Calculated properties

| crystal | symmetry | case | theory | remark | result |
|---|---|---|---|---|---|
| amorphous oxide with a metal composition of In:Ga:Zn = 3:1:1 | - | nearest metal to an H on metal at interstitial H (charge -1) | HSE06 ΔSCF on r2SCAN geometries | not checked against measurements; a learned potential made the glass; without the cell's charged background, about 0.2 eV higher per unit of positive charge; most sites include a lasting rearrangement of the glass; most sites probably have a lower form | In 3d binding energy minus its mean value in the defect-free film (averaged over 10 In sites) -0.17 eV; minimum In 3d core-level shift (CLS) across 10 In sites, referenced to the mean In binding energy in the defect-free film -0.49 eV; XPS binding-energy shift of In 3d from the indium average in the defect-free film (highest value among 10 sites where the probed atom is In) 0.14 eV; chemical shift of the In 3d binding energy with respect to its average in the defect-free film, averaged over the 3 In atoms bound to 4 O and 1 H 0.00 eV; chemical shift of the In 3d binding energy with respect to its average in the defect-free film, averaged over the 7 In atoms bound to 5 O and 1 H -0.24 eV |
| a-In-Zn-O (cation ratio In:Zn = 5:1) | - | In atom (with a share of the trapped electrons; neighbours O at 2.05, 2.24, 2.27 and 2.31 Å; nearest metal In at 3.12 Å; 1.84 Å from the defect) at an O vacancy (charge 0; the missing O was bonded to 3 In and 1 Zn; nearest metals In at 1.8 Å, Zn at 2.4 Å, In at 2.6 Å, In at 2.7 Å and In at 3.0 Å) | HSE06 ΔSCF on r2SCAN geometries | not checked against measurements; a learned potential made the glass; it may ionize in a larger cell | ΔBE(In 3d) relative to the In mean in the defect-free film -0.61 eV |
| a-In-Ga-O (cation ratio In:Ga = 1:1) | - | In atom (with a share of the trapped electrons; neighbours O at 2.12, 2.34, 2.34, 2.40 and 2.43 Å; nearest metal In at 2.93 Å; 4.24 Å from the defect) at interstitial H (charge -1; as a hydroxyl; nearest metals Ga at 2.5 Å, In at 2.6 Å, Ga at 2.8 Å, In at 3.2 Å and In at 3.3 Å) | HSE06 ΔSCF on r2SCAN geometries | not checked against measurements; a learned potential made the glass; metals trap two of the electrons, and in HSE06 such forms are almost never as stable as charge +1; without the cell's charged background, about 0.2 eV higher per unit of positive charge | ΔBE(In 3d) relative to the In mean in the defect-free film -0.38 eV |
| amorphous oxide with a metal composition of In:Ga:Zn = 2:2:1 | - | In atom (neighbours O at 2.13, 2.21, 2.23, 2.26 and 2.31 Å; H at 1.82 Å; nearest metal In at 3.06 Å; 1.82 Å from the defect) at interstitial H (charge -1; as H on metal; nearest metals In at 1.8 Å, In at 2.1 Å, Ga at 3.3 Å, Zn at 3.4 Å and In at 3.6 Å) | LAK ΔSCF on r2SCAN geometries | not checked against measurements; a learned potential made the glass; usually not the lowest form at this charge; without the cell's charged background, about 0.2 eV higher per unit of positive charge | ΔBE(In 3d) relative to the In mean in the defect-free film -0.23 eV |
| amorphous oxide with a metal composition of In:Ga:Zn = 2:1:3 | - | In atom (with a share of the trapped electrons; neighbours O at 2.12, 2.12, 2.17 and 2.21 Å; nearest metal Ga at 2.83 Å; 1.94 Å from the defect) at an O vacancy (charge 0; the missing O was bonded to 1 In, 2 Ga and 1 Zn; nearest metals Ga at 1.5 Å, In at 1.9 Å, Zn at 2.0 Å, Ga at 2.4 Å and In at 3.2 Å) | HSE06 ΔSCF on r2SCAN geometries | not checked against measurements; a learned potential made the glass | ΔBE(In 3d) relative to the In mean in the defect-free film -0.40 eV |
| amorphous SiO2 on amorphous InGaZnO4 | - | In atom (bonded to 4 O at 1.95 to 2.20 Å; 3.1 Å from the defect's centre; 0.7 Å into the amorphous SiO2 from the interface) at an O vacancy with added H (charge +3; 1.2 Å into the amorphous InGaZnO4 from the interface) in a stack | r2SCAN ΔSCF on HSE06 geometries | atoms' shifts narrowly missed their lab check; one small model of the interface; includes a wider rearrangement of the stack; atoms move off their sites; the passivant doesn't stay bonded at the defect; a final state kept from drawing electrons into an empty level; includes this model's interface dipole | In 3d core-electron binding energy shift (ΔCEBE), zeroed at the interior average of the amorphous InGaZnO4 film without the defect 1.83 eV |
| InGaZnO4 | #10 | O vacancy defect, Ga and Zn ordered in rows, charge +2, on the O site with 1 Ga at 1.94 Å and 3 In at 2.21 to 2.23 Å, atom: In with 5 O at 2.10 to 2.21 Å, 2.4 Å from the defect | r2SCAN ΔSCF | such values missed their lab check, which had only other elements | indium 3d core-electron binding energy minus its value at the same site in the defect-free lattice 0.93 eV; In 3d BE shift referenced to the mean over In sites in the pristine host 0.96 eV; initial-state component of the indium 3d XPS chemical shift, referenced to the same crystallographic site in the defect-free host 1.00 eV; final-state term of the In 3d CLS (referenced to the equivalent site in the defect-free bulk) -0.07 eV |
| a-In-Ga-O (cation ratio In:Ga = 3:1) | - | In atom (neighbours O at 2.11, 2.14, 2.15, 2.21, 2.34 and 2.40 Å; nearest metal In at 3.24 Å; 2.05 Å from the defect) at an O vacancy (charge +2; the missing O was bonded to 2 In and 1 Ga; nearest metals In at 2.1 Å, Ga at 2.4 Å, In at 2.8 Å, In at 3.1 Å and In at 3.5 Å) | LAK ΔSCF on r2SCAN geometries | not checked against measurements; a learned potential made the glass; includes a lasting rearrangement of the glass; without the cell's charged background, about 0.2 eV higher per unit of positive charge | ΔBE(In 3d) relative to the In mean in the defect-free film 0.38 eV |
| amorphous oxide with a metal composition of In:Ga:Zn = 4:2:3 | - | In atom (with a share of the trapped electrons; neighbours O at 2.07, 2.09, 2.13 and 2.61 Å; nearest metal In at 2.75 Å; 3.02 Å from the defect) at interstitial H (charge -1; as a hydroxyl; nearest metals In at 2.6 Å, In at 2.7 Å, In at 3.0 Å, Zn at 3.0 Å and In at 3.2 Å) | LAK ΔSCF on r2SCAN geometries | not checked against measurements; a learned potential made the glass; metals trap two of the electrons, and in HSE06 such forms are almost never as stable as charge +1; without the cell's charged background, about 0.2 eV higher per unit of positive charge | ΔBE(In 3d) relative to the In mean in the defect-free film -0.61 eV |
| amorphous oxide with a metal composition of In:Ga:Zn = 5:1:6 | - | In atom (neighbours O at 2.12, 2.15, 2.17 and 2.26 Å; H at 1.85 Å; nearest metal Zn at 3.14 Å; 1.85 Å from the defect) at an O vacancy holding two H (charge 0; as two H on metals; the missing O was bonded to 1 In, 1 Ga and 1 Zn; nearest metals Zn at 1.9 Å, Ga at 1.9 Å, In at 2.3 Å, Zn at 3.4 Å and Zn at 3.5 Å) | LAK ΔSCF on r2SCAN geometries | not checked against measurements; a learned potential made the glass | ΔBE(In 3d) relative to the In mean in the defect-free film 0.13 eV |
| a-In-Zn-O (cation ratio In:Zn = 1:2) | - | In atom (with a share of the trapped electrons; neighbours O at 2.13, 2.25, 2.28 and 2.32 Å; nearest metal Zn at 2.62 Å; 4.24 Å from the defect) at interstitial H (charge -1; as a hydroxyl; nearest metals Zn at 2.5 Å, Zn at 2.5 Å, Zn at 2.6 Å, Zn at 2.6 Å and In at 2.7 Å) | LAK ΔSCF on r2SCAN geometries | not checked against measurements; a learned potential made the glass; it may ionize in a larger cell; metals trap two of the electrons, and in HSE06 such forms are almost never as stable as charge +1; without the cell's charged background, about 0.2 eV higher per unit of positive charge | ΔBE(In 3d) relative to the In mean in the defect-free film -0.38 eV |
| In2O3 with an amorphous structure | - | In atom (with a share of the trapped electrons; neighbours O at 2.10, 2.16 and 2.19 Å; nearest metal In at 2.85 Å; 3.41 Å from the defect) at interstitial H (charge -1; as a hydroxyl; nearest metals In at 2.7 Å, In at 2.8 Å, In at 2.9 Å, In at 3.0 Å and In at 3.1 Å) | LAK ΔSCF on r2SCAN geometries | not checked against measurements; a learned potential made the glass; it may ionize in a larger cell; metals trap two of the electrons, and in HSE06 such forms are almost never as stable as charge +1; without the cell's charged background, about 0.2 eV higher per unit of positive charge | ΔBE(In 3d) relative to the In mean in the defect-free film -0.25 eV |
| amorphous oxide with a metal composition of In:Ga:Zn = 5:1:3 | - | In atom (with a share of the trapped electrons; neighbours O at 2.12, 2.14, 2.25 and 2.32 Å; nearest metal Zn at 2.62 Å; 3.66 Å from the defect) at interstitial H (charge -1; as a hydroxyl; nearest metals Zn at 2.4 Å, In at 2.6 Å, Zn at 2.6 Å, In at 2.7 Å and Zn at 2.9 Å) | HSE06 ΔSCF on r2SCAN geometries | not checked against measurements; a learned potential made the glass; it may ionize in a larger cell; metals trap two of the electrons, and in HSE06 such forms are almost never as stable as charge +1; includes a lasting rearrangement of the glass; without the cell's charged background, about 0.2 eV higher per unit of positive charge | ΔBE(In 3d) relative to the In mean in the defect-free film -0.95 eV |
| amorphous oxide with a metal composition of In:Ga:Zn = 2:1:1 | - | In atom (neighbours O at 2.05, 2.13, 2.26, 2.28 and 2.40 Å; H at 1.83 Å; nearest metal Ga at 3.05 Å; 1.83 Å from the defect) at an O vacancy holding one H (charge +1; as H on metal; the missing O was bonded to 3 In and 1 Zn; nearest metals In at 1.9 Å, In at 2.2 Å, In at 2.3 Å, Ga at 3.5 Å and Zn at 3.5 Å) | HSE06 ΔSCF on r2SCAN geometries | not checked against measurements; a learned potential made the glass; includes a lasting rearrangement of the glass; without the cell's charged background, about 0.2 eV higher per unit of positive charge | ΔBE(In 3d) relative to the In mean in the defect-free film 0.19 eV |
| amorphous oxide with a metal composition of In:Ga:Zn = 3:1:2 | - | nearest metal to an H on metal at an O vacancy holding two H (charge 0) | HSE06 ΔSCF on r2SCAN geometries | not checked against measurements; a learned potential made the glass; some sites include a lasting rearrangement of the glass | In 3d binding energy minus its mean value in the defect-free film (averaged over 5 In sites) 0.05 eV; minimum In 3d core-level shift (CLS) across 5 In sites, referenced to the mean In binding energy in the defect-free film -0.20 eV; XPS binding-energy shift of In 3d from the indium average in the defect-free film (highest value among 5 sites where the probed atom is In) 0.22 eV; 1σ scatter in ΔEB(In 3d) over 5 sites where the atom is In 0.18 eV |
| amorphous oxide with a metal composition of In:Ga:Zn = 4:1:1 | - | In atom (with a share of the trapped electrons; neighbours O at 2.08, 2.15 and 2.16 Å; nearest metal Zn at 2.74 Å; 1.78 Å from the defect) at an O vacancy holding one H (charge -1; as H on metal; the missing O was bonded to 1 In and 2 Ga; nearest metals Zn at 1.7 Å, In at 1.8 Å, In at 2.3 Å, In at 2.4 Å and Ga at 3.5 Å) | HSE06 ΔSCF on r2SCAN geometries | not checked against measurements; a learned potential made the glass; metals trap two of the electrons, and in HSE06 such forms are almost never as stable as charge +1; without the cell's charged background, about 0.2 eV higher per unit of positive charge | ΔBE(In 3d) relative to the In mean in the defect-free film 0.07 eV |
| amorphous In-Ga-Zn oxide (In:Ga:Zn = 2:3:1) | - | In atom (with a share of the trapped electrons; neighbours O at 2.14, 2.16, 2.17 and 2.28 Å; nearest metal In at 2.95 Å; 1.53 Å from the defect) at an O vacancy holding one H (charge -1; as H on metal; the missing O was bonded to 2 In, 1 Ga and 1 Zn; nearest metals In at 1.5 Å, In at 1.8 Å, In at 2.6 Å, In at 2.8 Å and Ga at 3.4 Å) | LAK ΔSCF on r2SCAN geometries | not checked against measurements; a learned potential made the glass; metals trap two of the electrons, and in HSE06 such forms are almost never as stable as charge +1; without the cell's charged background, about 0.2 eV higher per unit of positive charge | ΔBE(In 3d) relative to the In mean in the defect-free film -0.30 eV |
| amorphous oxide with a metal composition of In:Ga:Zn = 1:3:2 | - | In atom (with a share of the trapped electrons; neighbours O at 2.20, 2.27 and 2.35 Å; nearest metal Zn at 2.88 Å; 3.05 Å from the defect) at interstitial H (charge -1; as a hydroxyl; nearest metals Ga at 2.4 Å, Zn at 2.5 Å, In at 3.1 Å, Ga at 3.4 Å and Zn at 3.7 Å) | HSE06 ΔSCF on r2SCAN geometries | not checked against measurements; a learned potential made the glass; it may ionize in a larger cell; metals trap two of the electrons, and in HSE06 such forms are almost never as stable as charge +1; without the cell's charged background, about 0.2 eV higher per unit of positive charge | ΔBE(In 3d) relative to the In mean in the defect-free film -1.05 eV |
| amorphous oxide with a metal composition of In:Ga:Zn = 3:2:1 | - | In atom (with a share of the trapped electrons; neighbours O at 2.10, 2.25, 2.33 and 2.40 Å; nearest metal In at 2.82 Å; 2.94 Å from the defect) at interstitial H (charge -1; as a hydroxyl; nearest metals In at 2.6 Å, In at 2.7 Å, In at 2.9 Å, In at 2.9 Å and Ga at 3.2 Å) | HSE06 ΔSCF on r2SCAN geometries | not checked against measurements; a learned potential made the glass; it may ionize in a larger cell; metals trap two of the electrons, and in HSE06 such forms are almost never as stable as charge +1; without the cell's charged background, about 0.2 eV higher per unit of positive charge | ΔBE(In 3d) relative to the In mean in the defect-free film -0.25 eV |
| amorphous oxide with a metal composition of In:Ga:Zn = 1:1:4 | - | In atom (with a share of the trapped electrons; neighbours O at 2.21, 2.26, 2.31 and 2.65 Å; nearest metal Zn at 2.97 Å; 2.1 Å from the defect) at an O vacancy holding one H (charge -1; as H on metal; the missing O was bonded to 1 In, 1 Ga and 1 Zn; nearest metals Ga at 2.0 Å, In at 2.1 Å, Zn at 2.4 Å, In at 3.2 Å and Zn at 3.5 Å) | HSE06 ΔSCF on r2SCAN geometries | not checked against measurements; a learned potential made the glass; it may ionize in a larger cell; metals trap two of the electrons, and in HSE06 such forms are almost never as stable as charge +1; without the cell's charged background, about 0.2 eV higher per unit of positive charge | ΔBE(In 3d) relative to the In mean in the defect-free film -1.16 eV |